1. Ag substituting for Ru at the Σ5 (310)[001] symmetric tilt grain boundary in CsCl-type RuAl, 3.55 solute atoms per nm²: PBEsol + Landauer transport (remark: the same calculation in r2SCAN missed its lab check on pure metals' clean boundaries; the solute hardly binds there; the solute's site lies off the boundary plane; may not be converged) solute-induced increase in specific grain boundary resistance -0.19 fΩ m², AR 2.06 fΩ m², mean electron reflection probability 73.0 %, Landauer conductance per unit area 0.3550 ×10¹⁵ S/m²
2. silver replacing molybdenum at a (112)[1-10] symmetrical tilt boundary in C11b MoSi2, 2.44 solute atoms/nm²: r2SCAN + Landauer transport (remark: this method missed its lab check on pure metals' clean boundaries; the functionals differ widely on the added resistance; may not be converged; sensitive to the cell, as the crystal has few channels) solute-induced increase in specific grain boundary resistance -3 fΩ m², AR 11.9 fΩ m², mean electron reflection probability 60.7 %, Landauer conductance per unit area 0.05108 ×10¹⁵ S/m²